First-principles data

At the r2SCAN on HSE06 geometries level, a defect pair of a substitutional Zn atom and a substitutional In atom in Si (silicon) (charge 0, spin 1/2, about Cs symmetry, nucleus: Si with 4 Si at 2.35 to 2.36 Å, 3.78 Å from the atom with the most spin, mean of 2 alike) (remark: the cell is far too small for this state) shows a N↑ − N↓ in the atom's Voronoi cell of 0.012 electrons.